Calculated properties

Compound	System	Theory	Remark	Lower limit of the base-10 logarithm of the rate of uptake on TiN(100) relative to that on Si3N4 at 150 °C	Upper bound on log10(r_TiN(100)/r_Si3N4) at 150 °C
bare TiN(100) versus amorphous Si3N4 with 4.3 NH2 and 4.3 NH per nm²	initial uptake of bis(ethylcyclopentadienyl)ruthenium after the inhibitor 1,3-dimethylimidazol-2-ylidene (100 Pa; a full layer wherever it stays), precursor at 10 Pa	transition-state theory on rev-vdW-DF2//r²SCAN+rVV10 (no better than guessing on published processes)	this method missed its lab check on sticking probabilities; first steps on ideal surfaces, not a film's selectivity; one patch of a glass that a learned potential made; the limits are for a further step that takes 1 s or no time; the slab has a lower form; this approach missed its lab check on selectivity; uptake on Si3N4 is rough; uptake on TiN(100) is rough	14.8	18.7